Calculated properties

Calculations on Rb2Pd3S4 [Fmmm, No. 69] with r²SCAN yield a Rb-projected ⟨ωph⟩ of 61 cm^-1, a Pd-projected ⟨ωph⟩ of 149 cm^-1 and a S-projected ⟨ωph⟩ of 249 cm^-1. With r²SCAN+rVV10, we obtain for BaCaSnSb2 [Cmc2_1, No. 36] a Ba-projected ⟨ωph⟩ of 77 cm^-1, a Ca-projected ⟨ωph⟩ of 144 cm^-1, a Sn-projected ⟨ωph⟩ of 87 cm^-1 and a Sb-projected ⟨ωph⟩ of 90 cm^-1. With r²SCAN, we obtain for elpasolite (K2NaAlF6) a K-projected ⟨ωph⟩ of 126 cm^-1, a Na-projected ⟨ωph⟩ of 238 cm^-1, an Al-projected ⟨ωph⟩ of 467 cm^-1 and a F-projected ⟨ωph⟩ of 292 cm^-1. Calculations on Zn3Te2Se [Cc] with r²SCAN+rVV10 yield a Zn-projected ⟨ωph⟩ of 142 cm^-1, a Te-projected ⟨ωph⟩ of 120 cm^-1 and a Se-projected ⟨ωph⟩ of 157 cm^-1. Calculations on BaAsF5 [P-1] with r²SCAN yield a Ba-projected ⟨ωph⟩ of 97 cm^-1, an As-projected ⟨ωph⟩ of 224 cm^-1 and a F-projected ⟨ωph⟩ of 261 cm^-1. With r²SCAN+rVV10, we obtain for CuAu-I ordered In0.5Ga0.5As an In-projected ⟨ωph⟩ of 127 cm^-1, a Ga-projected ⟨ωph⟩ of 166 cm^-1 and an As-projected ⟨ωph⟩ of 180 cm^-1. Calculations on Cd4Be3Si3O12Se [P-43n, No. 218] with r²SCAN yield a Cd-projected ⟨ωph⟩ of 121 cm^-1, a Be-projected ⟨ωph⟩ of 666 cm^-1, a Si-projected ⟨ωph⟩ of 593 cm^-1, an O-projected ⟨ωph⟩ of 511 cm^-1 and a Se-projected ⟨ωph⟩ of 156 cm^-1. With r²SCAN, we obtain for Ba4Ga6O12S [I-43m, No. 217] a Ba-projected ⟨ωph⟩ of 92 cm^-1, a Ga-projected ⟨ωph⟩ of 258 cm^-1, an O-projected ⟨ωph⟩ of 428 cm^-1 and a S-projected ⟨ωph⟩ of 166 cm^-1. With r²SCAN, we obtain for Al2CS [P-4m2, No. 115] an Al-projected ⟨ωph⟩ of 346 cm^-1, a C-projected ⟨ωph⟩ of 613 cm^-1 and a S-projected ⟨ωph⟩ of 295 cm^-1. Calculations on LaSn2 [Cmmm, No. 65] with r²SCAN yield a La-projected ⟨ωph⟩ of 106 cm^-1 and a Sn-projected ⟨ωph⟩ of 90 cm^-1. With r²SCAN+U, we obtain for Ca2Co3O8 [P-1, No. 2] a Ca-projected ⟨ωph⟩ of 234 cm^-1, a Co-projected ⟨ωph⟩ of 351 cm^-1 and an O-projected ⟨ωph⟩ of 477 cm^-1. Calculations on Ba(ClO4)2·3H2O [P6_3/m, No. 176] with r²SCAN yield a Ba-projected ⟨ωph⟩ of 73 cm^-1, a H-projected ⟨ωph⟩ of 1654 cm^-1, a Cl-projected ⟨ωph⟩ of 651 cm^-1 and an O-projected ⟨ωph⟩ of 450 cm^-1. With r²SCAN, we obtain for Rh2VSn [I4/mmm, No. 139] a Rh-projected ⟨ωph⟩ of 144 cm^-1, a V-projected ⟨ωph⟩ of 203 cm^-1 and a Sn-projected ⟨ωph⟩ of 153 cm^-1. Calculations on In2SnO5 [Pnma] with r²SCAN yield an In-projected ⟨ωph⟩ of 152 cm^-1, a Sn-projected ⟨ωph⟩ of 222 cm^-1 and an O-projected ⟨ωph⟩ of 429 cm^-1. Calculations on Cu2O3 [Cmmm, No. 65] with r²SCAN yield a Cu-projected ⟨ωph⟩ of 252 cm^-1 and an O-projected ⟨ωph⟩ of 436 cm^-1. With r²SCAN+rVV10, we obtain for Sn5Se7 [C2/m] an average phonon frequency ⟨ω⟩ of 112 cm^-1, a first-moment Debye temperature of 215 K, a largest gap in the vibrational density of states (VDOS) of 0 cm^-1, a zero-point energy (ZPE) of 20.9 meV/atom and a specific isochoric heat capacity cv at T = 298 K of 0.254 J/(g K). Calculations on Ba2FeSbO6 [Fm-3m, No. 225] with r²SCAN+U yield a Ba-projected ⟨ωph⟩ of 119 cm^-1, a Fe-projected ⟨ωph⟩ of 222 cm^-1, a Sb-projected ⟨ωph⟩ of 240 cm^-1 and an O-projected ⟨ωph⟩ of 383 cm^-1. With r²SCAN, we obtain for C16 Zr2Fe a Zr-projected ⟨ωph⟩ of 126 cm^-1 and a Fe-projected ⟨ωph⟩ of 159 cm^-1. Calculations on Ag2CdSnTe2Se2 [Fmm2, No. 42] with r²SCAN+rVV10 yield an average phonon frequency ⟨ω⟩ of 109 cm^-1, a first-moment Debye temperature of 210 K, a largest gap in the vibrational density of states (VDOS) of 12 cm^-1, a zero-point energy (ZPE) of 20.3 meV/atom and a specific isochoric heat capacity cv at T = 298 K of 0.225 J/(g K). With r²SCAN, we obtain for ZnCr2Se2S2 [F-43m, No. 216] a Zn-projected ⟨ωph⟩ of 149 cm^-1, a Cr-projected ⟨ωph⟩ of 230 cm^-1, a Se-projected ⟨ωph⟩ of 172 cm^-1 and a S-projected ⟨ωph⟩ of 268 cm^-1. With r²SCAN, we obtain for half-Heusler ZrCoSb a Zr-projected ⟨ωph⟩ of 184 cm^-1, a Co-projected ⟨ωph⟩ of 212 cm^-1 and a Sb-projected ⟨ωph⟩ of 157 cm^-1. With r²SCAN, we obtain for Ag2SiF6 [C2/m, No. 12] an Ag-projected ⟨ωph⟩ of 76 cm^-1, a Si-projected ⟨ωph⟩ of 549 cm^-1 and a F-projected ⟨ωph⟩ of 340 cm^-1. With r²SCAN, we obtain for NaCN2H [Pbcm, No. 57] a Na-projected ⟨ωph⟩ of 174 cm^-1, a C-projected ⟨ωph⟩ of 849 cm^-1, a N-projected ⟨ωph⟩ of 545 cm^-1 and a H-projected ⟨ωph⟩ of 1565 cm^-1. Calculations on BaEu2ZnO5 [Pnma, No. 62] with r²SCAN yield an average phonon frequency ⟨ω⟩ of 251 cm^-1, a first-moment Debye temperature of 481 K, a largest gap in the vibrational density of states (VDOS) of 0 cm^-1, a zero-point energy (ZPE) of 46.6 meV/atom and a specific isochoric heat capacity cv at T = 298 K of 0.331 J/(g K). Calculations on BaMnO2Se [Cmcm, No. 63] with r²SCAN yield an average phonon frequency ⟨ω⟩ of 270 cm^-1, a first-moment Debye temperature of 517 K, a largest gap in the vibrational density of states (VDOS) of 57 cm^-1, a zero-point energy (ZPE) of 50.2 meV/atom and a specific isochoric heat capacity cv at T = 298 K of 0.344 J/(g K). Calculations on ordered Mg0.5Cd0.5Te [P-4m2, No. 115] with r²SCAN+rVV10 yield a Mg-projected ⟨ωph⟩ of 228 cm^-1, a Cd-projected ⟨ωph⟩ of 94 cm^-1 and a Te-projected ⟨ωph⟩ of 100 cm^-1. With r²SCAN, we obtain for CoGe [Pnma, No. 62] a Co-projected ⟨ωph⟩ of 219 cm^-1 and a Ge-projected ⟨ωph⟩ of 197 cm^-1. With r²SCAN+U, we obtain for GdV(PO4)2 [C2, No. 5] a Gd-projected ⟨ωph⟩ of 118 cm^-1, a V-projected ⟨ωph⟩ of 300 cm^-1, a P-projected ⟨ωph⟩ of 643 cm^-1 and an O-projected ⟨ωph⟩ of 516 cm^-1. Calculations on ZnPd2PtO6 [Cmmm, No. 65] with r²SCAN yield an average phonon frequency ⟨ω⟩ of 381 cm^-1, a first-moment Debye temperature of 731 K, a largest gap in the vibrational density of states (VDOS) of 0 cm^-1, a zero-point energy (ZPE) of 70.9 meV/atom and a specific isochoric heat capacity cv at T = 298 K of 0.324 J/(g K). Calculations on LaTa(PO4)2(SO4) [Cc, No. 9] with r²SCAN yield a La-projected ⟨ωph⟩ of 139 cm^-1, a Ta-projected ⟨ωph⟩ of 185 cm^-1, a P-projected ⟨ωph⟩ of 643 cm^-1, a S-projected ⟨ωph⟩ of 696 cm^-1 and an O-projected ⟨ωph⟩ of 499 cm^-1. Calculations on Ca5MnO6 [C2/m, No. 12] with r²SCAN+U yield a Ca-projected ⟨ωph⟩ of 247 cm^-1, a Mn-projected ⟨ωph⟩ of 151 cm^-1 and an O-projected ⟨ωph⟩ of 349 cm^-1. With r²SCAN+rVV10, we obtain for HgGeS [P3m1, No. 156] a Hg-projected ⟨ωph⟩ of 26 cm^-1, a Ge-projected ⟨ωph⟩ of 139 cm^-1 and a S-projected ⟨ωph⟩ of 242 cm^-1.